## Au [Fm-3m], As on Au's site at the intrinsic stacking fault on (111)
PBEsol on rescaled r2SCAN geometries (VASP) results
remark: not checked against measurements
segregation energy at the site closest to the fault plane (negative = bound): -0.089 eV

## RuAl [Pm-3m], Co diffusing by the vacancy mechanism, substituting for Ru, as a complex with a vacant Ru site
DFT-r2SCAN results
net Bader charge of the Co atom in the transition state: -1.11 e
m_Co at the TS: 0.94 Bohr magnetons
relaxation volume ΔV_rel at the transition state: -0.6 Å^3
shortest Co–Al separation in the transition-state geometry: 2.55 angstrom
shortest Co–Ru separation in the transition-state geometry: 2.87 angstrom

## low-density amorphous InGaZnO4 (5.24 g/cm³), In atom (with a share of the trapped electrons; neighbours O at 2.13, 2.19, 2.21 and 2.29 Å; nearest metal In at 2.81 Å; 1.84 Å from the defect) at an O vacancy (charge 0; the missing O was bonded to 2 In and 1 Ga; nearest metals In at 1.7 Å, In at 1.8 Å, Ga at 2.2 Å, Ga at 2.9 Å and In at 3.4 Å)
LAK ΔSCF on r2SCAN geometries results
remark: not checked against measurements; a learned potential made the glass
indium 3d core-level binding energy minus its mean value in the film without defects: -0.56 eV

## gas-phase reaction Ge(NEt2)4 + H2S → Ge(NEt2)3(SH) + HNEt2
ωB97M-V//PBE0-D3(BJ) results
remark: not checked against measurements
ΔrH(298 K): -36.9 kJ mol⁻¹
reaction Gibbs free energy at 298 K and 1 bar: -51 kJ mol⁻¹
reaction Gibbs free energy at 500 K and 1 bar: -60 kJ mol⁻¹
reaction Gibbs free energy at 700 K and 1 bar: -70 kJ mol⁻¹

## zinc-blende GaAs [F-43m], As on Ga's site next to O on As's site, charge -1, Cs symmetry, local vibrational mode: the 2nd highest of 2
DFT-r2SCAN results
remark: may depend on the cell's size and k-points
Δω_harm (¹⁶O → ¹⁸O at the defect O): -12.1 1/cm

## CH3CHCH2(ads) → CH2CHCH2(ads) + H(ads) on Si-terminated PtSi(011) (axes b < a < c)
harmonic transition-state theory on RPBE//rev-vdW-DF2 results
remark: no saddle, as the path falls straight to the products
log10 of the forward rate constant in s⁻¹ at 200 °C: 2.0
log10 of the forward rate constant in s⁻¹ at 300 °C: 4.0
log10 of the forward rate constant in s⁻¹ at 400 °C: 5.3
log10 of the backward rate constant in site⁻¹ s⁻¹ at 300 °C and unit coverages: 4.7
common logarithm of the reaction probability per molecule striking the surface from the gas at 300 °C: -4.9

## wurtzite GaN [P63mc], Ge on Ga's site next to interstitial H, in its lowest form at each charge
DD-r2SCAN results
remark: the pair may not be bound; not checked against measurements
relaxation volume (charge state +2, electron reservoir at the VBM): 6.6 Å^3
relaxation volume in charge state +2 with the Fermi level at the conduction band minimum: 18.6 Å^3
biaxial strain coefficient of the formation energy ((001) plane, tensile strain positive) in charge state +2, Fermi energy at the valence-band maximum: -150 meV/%
strain derivative of the defect formation energy for uniaxial stress along [100] (tensile strain positive), charge state +2, EF at the VBM, minimum over defect orientations: -51 meV/%
maximum strain derivative of the defect formation energy over orientations, uniaxial tension along [100], charge state +2, Fermi level at the VBM: -49 meV/%

## fcc Ir [Fm-3m], diffusion of Ir-site Co via Ir vacancies, path: the lowest for long-range travel
DFT-r2SCAN results
migration energy: 2.23 eV